We ran r²SCAN on a neutral Ni vacancy in SrNiSi [P4/nmm] (24-atom cell, from the pure elements) and found that its defect formation enthalpy ΔHf is 1.28 eV.
When AuAsTe(001) surface [P21/c] (12.9 Å thick film) is calculated with DFT-LDA, the computed Eg is 0.00 eV.
When neutral Al on the Mg site (next to 12 Mg) in Mg14CuAl [P-6m2] (48-atom simulation cell, with respect to the elemental phases) is calculated with GGA-PBEsol, the defect formation enthalpy ΔHf is -0.07 eV.
We ran PET-OMat-S (machine-learned potential) on Co4PdNi [P-6m2] (remark: without LO-TO splitting) and found that its highest optical phonon frequency at Γ is 293 cm⁻¹.
We ran GGA-PBEsol on Fe substituting for Cu in IrCuIn4 [Fmmm] (1 in 4) and found that its a-axis length is 9.293 Å, its lattice constant b is 9.253 Å, its cell length c is 10.94 Å, its ⟨d⟩ from the doped site to its 10 NNs is 2.798 Å and its lattice volume change on a per-atom basis is -0.213 %.
When La2Mn2Rh3B4 [Fmmm] is calculated with MACE-MPA-0 (machine-learned potential), the volume per atom is 14.3 Å³/atom.
When a neutral La vacancy defect in Sr3La3ScSe8 [R-3m] (30-atom supercell) is calculated with GGA-PBEsol, the DOS within ~0.4 eV of EF is 0.193 states/eV per atom.
When ordered Mg0.5Zn0.5S(11-20) surface [P3m1] (5.8 Å thick film) is calculated with GGA-PBEsol, the electron affinity χ is 3.19 eV.